## Ag at the Ru/TiN coincidence phase boundary, (0001) plane of Ru against the N-terminated (111) plane of TiN, solute at an Ru site, 0.8 Å from the interface plane, 1.01 nm² of interface per solute atom, matching 16:13 surface unit cells, rotated 13.9°, TiN at 0.3% and 0.3% strain
DFT-r2SCAN results
remark: not checked against measurements; an idealized interface, with no sites tried inside the TiN
segregation energy from substitutional solution in bulk ruthenium (negative when the solute is bound): -0.89 eV

## F at the [11̄00](112̄3) STGB in hcp Ru (tilt axis [11̄00], boundary plane (112̄3)), replacing Ru at the most compressed boundary site, coverage of one solute atom per 0.83 nm²
DFT-r2SCAN results
remark: this method missed its lab check
segregation energy from substitutional solution in bulk ruthenium (negative when the solute is bound): -0.41 eV